When Mn2Co21B6 in Fm-3m (at 6 GPa) is calculated with r2SCAN, the N(E) within ~0.4 eV of EF is 0.920 states/eV per atom, the DOS spin polarization near EF is -51.76 % and the largest single-site spin moment (m_max) is 3.448 μB.
We ran r2SCAN on the Mn-Fe-Pd-Ni compound MnFe2PdNi2 in Pmmm (under 4.5 GPa) and found that its N(E) within ~0.4 eV of EF is 0.613 states/eV per atom and its largest single-site spin moment (m_max) is 3.487 μB.
We ran HSE06 on the cerium copper hafnium nitride CeCuHf2N4 in Cmcm (+2.4% biaxial strain parallel to (001)) and found that its N(E) within ~0.4 eV of EF is 0.098 states/eV per atom, its DOS spin polarization near EF is 58.54 % and its largest single-site spin moment (m_max) is 0.841 μB.
When the Fe-Ir compound FeIr3 in Pm-3m (+1.5% biaxial strain parallel to (111)) is calculated with PBEsol, the N(E) within ~0.4 eV of EF is 1.122 states/eV per atom, the largest single-site spin moment (m_max) is 2.407 μB, the energy relative to the unstrained structure is 12.53 meV atom⁻¹ and the average in-plane stress (tensile positive) is 9.692 GPa.
When W2Pt2S3Se5 in Pm is calculated with GFN1-xTB (tight binding) (remark: doubtful: it relaxed to a cell whose proportions differ from the given one's by over 8%), the N(E) within ~0.4 eV of EF is 0.301 states/eV per atom.
We ran r2SCAN on the Ba-Sr-Au-Sn compound BaSrAu2Sn in Cm and found that its N(E) within ~0.4 eV of EF is 0.331 states/eV per atom and its ΔE relative to the Imm2 ordered structure (100% unlike pairs) is -3.012 meV atom⁻¹.
When the tin sulfide Sn6S5 in C2/m (+0.8% [001] uniaxial strain) is calculated with r2SCAN, the N(E) within ~0.4 eV of EF is 0.268 states/eV per atom, the energy relative to the unstrained structure is 0.188 meV atom⁻¹ and the stress along the uniaxial loading direction (positive for tension) is 0.249 GPa.
When the La-Sn compound La4Sn3 in R-3 is calculated with PBEsol, the N(E) within ~0.4 eV of EF is 0.894 states/eV per atom, the G_VRH is 19.90 GPa, the polycrystalline Young's modulus (Hill) is 52.31 GPa, the stiffness matrix element C11 is 76.58 GPa, the stiffness matrix element C12 is 38.89 GPa and the stiffness matrix element C13 is 36.90 GPa.
We ran r2SCAN on the aluminum indium antimonide AlIn2Sb3 in Imm2 (-2% [100] uniaxial strain) and found that its N(E) within ~0.4 eV of EF is 0.327 states/eV per atom and its stress along the uniaxial loading direction (positive for tension) is -2.834 GPa.
We ran r2SCAN on Ni9AlSn2 in P4/mmm and found that its N(E) within ~0.4 eV of EF is 0.851 states/eV per atom.
We ran r2SCAN on Cr4ZrSe8 in P-3m1 and found that its N(E) within ~0.4 eV of EF is 0.304 states/eV per atom, its DOS spin polarization near EF is 55.63 % and its largest single-site spin moment (m_max) is 3.037 μB.
We ran LDA on As6Cu4N12O in I-43m and found that its N(E) within ~0.4 eV of EF is 0.608 states/eV per atom, its DOS spin polarization near EF is -17.98 % and its largest single-site spin moment (m_max) is 0.314 μB.